Simulation summary

compound & space group & system & functional & f-orbital spin population in the atom's PAW sphere [electrons] \\
\hline
HfZrO4 & Pc & N on O's site next to N on O's site, polar orthorhombic phase, Hf and Zr in alternate (001) planes, charge +3, spin 1/2, on the O site with 2 Hf and 1 Zr at a mean 2.11 Å and the O site with 2 Hf and 2 Zr at a mean 2.19 Å, about C1 symmetry, nucleus: Zr with 5 O at 1.97 to 2.20 Å and 2 N at 2.26 to 2.42 Å, 2.42 Å from the atom with the most spin & HSE & 0.002 \\